Task: estimate the r2SCAN result for VRh2Cu in P4/mmm, No. 123.
Answer: states at the Fermi level per eV per atom of its element (V 3d) 1.02, states at the Fermi level per eV per atom of its element (Rh 4d) 0.36 and states at the Fermi level per eV per atom of its element (Cu 3d) 0.12

Q: What does r2SCAN give for Mg3Au2Ga2 in Cmmm, No. 65?
A: The states at the Fermi level per eV per atom of its element (Au 5d) is 0.068, the states at the Fermi level per eV per atom of its element (Ga 4s) is 0.082 and the states at the Fermi level per eV per atom of its element (Ga 4p) is 0.36.

Q: What does r2SCAN give for Y2Pd4Ga5 in Fmmm?
A: The states at the Fermi level per eV per atom of its element (Y 4d) is 0.43, the states at the Fermi level per eV per atom of its element (Pd 4d) is 0.15, the states at the Fermi level per eV per atom of its element (Ga 4s) is 0.025 and the states at the Fermi level per eV per atom of its element (Ga 4p) is 0.24.

Task: estimate the r2SCAN result for MnPd7Au4 in P-1, No. 2.
Answer: states at the Fermi level per eV per atom of its element (Mn 3d) 0.067, states at the Fermi level per eV per atom of its element (Pd 4d) 0.59 and states at the Fermi level per eV per atom of its element (Au 5d) 0.13

Q: What does r2SCAN give for FeInZrS3 in Cmcm, No. 63?
A: The states at the Fermi level per eV per atom of its element (Fe 3d) is 0.69, the states at the Fermi level per eV per atom of its element (In 5s) is 0.009, the states at the Fermi level per eV per atom of its element (In 5p) is 0.058, the states at the Fermi level per eV per atom of its element (Zr 4d) is 0.36 and the states at the Fermi level per eV per atom of its element (S 3p) is 0.048.

Q: What does r²SCAN+rVV10 give for K4AgU3S8 in R-3m, No. 166?
A: The states at the Fermi level per eV per atom of its element (Ag 4d) is 0.007, the states at the Fermi level per eV per atom of its element (U 6d) is 0.18, the states at the Fermi level per eV per atom of its element (U 5f) is 0.94 and the states at the Fermi level per eV per atom of its element (S 3p) is 0.045.

Q: What does r2SCAN give for NbWMn4 in P-3m1, No. 164?
A: The states at the Fermi level per eV per atom of its element (Nb 4d) is 0.86, the states at the Fermi level per eV per atom of its element (W 5d) is 0.89 and the states at the Fermi level per eV per atom of its element (Mn 3d) is 0.53.

Task: estimate the r2SCAN result for Sc5ZrIn6 in Immm, No. 71.
Answer: states at the Fermi level per eV per atom of its element (Sc 3d) 0.80, states at the Fermi level per eV per atom of its element (Zr 4d) 0.76, states at the Fermi level per eV per atom of its element (In 5s) 0.029 and states at the Fermi level per eV per atom of its element (In 5p) 0.19

Q: What does r2SCAN give for CaPd2Au in R-3m, No. 166?
A: The states at the Fermi level per eV per atom of its element (Ca 3d) is 0.13, the states at the Fermi level per eV per atom of its element (Pd 4d) is 0.39 and the states at the Fermi level per eV per atom of its element (Au 5d) is 0.079.

Q: What does r2SCAN give for Ti6IrAl in Amm2, No. 38?
A: The states at the Fermi level per eV per atom of its element (Ti 3d) is 0.51, the states at the Fermi level per eV per atom of its element (Ir 5d) is 0.18 and the states at the Fermi level per eV per atom of its element (Al 3p) is 0.26.

Task: estimate the r2SCAN result for Pa9O2N14 in P-3.
Answer: states at the Fermi level per eV per atom of its element (Pa 6d) 0.061, states at the Fermi level per eV per atom of its element (Pa 5f) 0.30, states at the Fermi level per eV per atom of its element (O 2p) 0.072 and states at the Fermi level per eV per atom of its element (N 2p) 0.55

Task: estimate the r2SCAN result for CsCmO3 in Pm-3m.
Answer: states at the Fermi level per eV per atom of its element (Cm 6d) 0.025, states at the Fermi level per eV per atom of its element (Cm 5f) 1.08 and states at the Fermi level per eV per atom of its element (O 2p) 0.84

Q: What does r2SCAN give for Sc2Ni2Al in C2/c, No. 15?
A: The states at the Fermi level per eV per atom of its element (Sc 3d) is 0.77, the states at the Fermi level per eV per atom of its element (Ni 3d) is 0.36 and the states at the Fermi level per eV per atom of its element (Al 3p) is 0.59.

Q: What does r2SCAN give for ordered Mg1.5Zn0.5Pt in Cmmm, No. 65?
A: The states at the Fermi level per eV per atom of its element (Pt 5d) is 0.19 and the states at the Fermi level per eV per atom of its element (Zn 3d) is 0.006.

Task: estimate the r2SCAN result for Ti6TaIr5 in Cmmm, No. 65.
Answer: states at the Fermi level per eV per atom of its element (Ti 3d) 0.51, states at the Fermi level per eV per atom of its element (Ta 5d) 0.23 and states at the Fermi level per eV per atom of its element (Ir 5d) 0.33

Q: What does r2SCAN give for Co2MoGa in Fm-3m, No. 225?
A: The states at the Fermi level per eV per atom of its element (Co 3d) is 0.34, the states at the Fermi level per eV per atom of its element (Mo 4d) is 1.82, the states at the Fermi level per eV per atom of its element (Ga 4s) is 0.025 and the states at the Fermi level per eV per atom of its element (Ga 4p) is 0.090.

Q: What does r2SCAN give for Y3AuZn in Cmcm?
A: The states at the Fermi level per eV per atom of its element (Y 4d) is 0.78, the states at the Fermi level per eV per atom of its element (Au 5d) is 0.087 and the states at the Fermi level per eV per atom of its element (Zn 3d) is 0.010.

Q: What does r2SCAN give for Rh4B3 in R-3m, No. 166?
A: The states at the Fermi level per eV per atom of its element (Rh 4d) is 0.67 and the states at the Fermi level per eV per atom of its element (B 2p) is 0.075.

Task: estimate the r2SCAN result for CrRh5Cu2 in I4/mmm.
Answer: states at the Fermi level per eV per atom of its element (Cr 3d) 0.85, states at the Fermi level per eV per atom of its element (Rh 4d) 0.92 and states at the Fermi level per eV per atom of its element (Cu 3d) 0.31

Task: estimate the r2SCAN result for C15 EuRh2.
Answer: states at the Fermi level per eV per atom of its element (Eu 5d) 0.18, states at the Fermi level per eV per atom of its element (Eu 4f) 2.43 and states at the Fermi level per eV per atom of its element (Rh 4d) 1.15

Task: estimate the r2SCAN result for RuOF in P4_12_12, No. 92.
Answer: states at the Fermi level per eV per atom of its element (Ru 4d) 0.054, states at the Fermi level per eV per atom of its element (O 2p) 0.014 and states at the Fermi level per eV per atom of its element (F 2p) 0.004

Task: estimate the r2SCAN result for Ti4Zn3 in P6/mmm, No. 191.
Answer: states at the Fermi level per eV per atom of its element (Ti 3d) 1.21 and states at the Fermi level per eV per atom of its element (Zn 3d) 0.018

Task: estimate the r2SCAN result for Ca3Ga4 in Immm.
Answer: states at the Fermi level per eV per atom of its element (Ca 3d) 0.40, states at the Fermi level per eV per atom of its element (Ga 4s) 0.008 and states at the Fermi level per eV per atom of its element (Ga 4p) 0.59

Task: estimate the r2SCAN result for Y4Co3 in P-3, No. 147.
Answer: states at the Fermi level per eV per atom of its element (Y 4d) 0.45 and states at the Fermi level per eV per atom of its element (Co 3d) 0.31

Q: What does r2SCAN give for CaScNi2Ge2 in P-3m1, No. 164?
A: The states at the Fermi level per eV per atom of its element (Ca 3d) is 0.29, the states at the Fermi level per eV per atom of its element (Sc 3d) is 0.50, the states at the Fermi level per eV per atom of its element (Ni 3d) is 0.59, the states at the Fermi level per eV per atom of its element (Ge 4s) is 0.009 and the states at the Fermi level per eV per atom of its element (Ge 4p) is 0.44.

Task: estimate the r2SCAN result for Mg2Pd5 in C2/c, No. 15.
Answer: states at the Fermi level per eV per atom of its element (Pd 4d) 0.32

Task: estimate the r2SCAN result for Ca3Pt8Ge in R3m, No. 160.
Answer: states at the Fermi level per eV per atom of its element (Ca 3d) 0.23, states at the Fermi level per eV per atom of its element (Pt 5d) 0.49, states at the Fermi level per eV per atom of its element (Ge 4s) 0.024 and states at the Fermi level per eV per atom of its element (Ge 4p) 0.90

Q: What does r2SCAN give for Zr4NiCuP2 in Pm, No. 6?
A: The states at the Fermi level per eV per atom of its element (Zr 4d) is 0.96, the states at the Fermi level per eV per atom of its element (Ni 3d) is 0.53, the states at the Fermi level per eV per atom of its element (Cu 3d) is 0.17 and the states at the Fermi level per eV per atom of its element (P 3p) is 0.077.

Q: What does r2SCAN give for Cu3AmTe3 in R-3, No. 148?
A: The states at the Fermi level per eV per atom of its element (Cu 3d) is 0.20, the states at the Fermi level per eV per atom of its element (Am 6d) is 0.13, the states at the Fermi level per eV per atom of its element (Am 5f) is 1.33, the states at the Fermi level per eV per atom of its element (Te 5s) is 0.009 and the states at the Fermi level per eV per atom of its element (Te 5p) is 0.41.

Task: estimate the r²SCAN+rVV10 result for SrCaAu2Bi2 in P-3m1.
Answer: states at the Fermi level per eV per atom of its element (Sr 4d) 0.033, states at the Fermi level per eV per atom of its element (Ca 3d) 0.049, states at the Fermi level per eV per atom of its element (Au 5d) 0.017, states at the Fermi level per eV per atom of its element (Bi 6s) 0.010 and states at the Fermi level per eV per atom of its element (Bi 6p) 0.071

Q: What does r²SCAN+rVV10 give for Ba2Au4InBi3 in P-4m2, No. 115?
A: The states at the Fermi level per eV per atom of its element (Ba 5d) is 0.30, the states at the Fermi level per eV per atom of its element (Au 5d) is 0.096, the states at the Fermi level per eV per atom of its element (In 5s) is 0.13, the states at the Fermi level per eV per atom of its element (In 5p) is 0.51, the states at the Fermi level per eV per atom of its element (Bi 6s) is 0.020 and the states at the Fermi level per eV per atom of its element (Bi 6p) is 0.43.

Task: estimate the r2SCAN result for MgNb3Se6 in P6_322, No. 182.
Answer: states at the Fermi level per eV per atom of its element (Nb 4d) 0.98 and states at the Fermi level per eV per atom of its element (Se 4p) 0.10